formula & symmetry & case & functional & average Poisson strain [%] \\
\hline
FeNiPt$_{2}$ & P4/mmm & uniaxial strain ∥ [001]: -2.25% & DFT-r2SCAN & 0.828 \\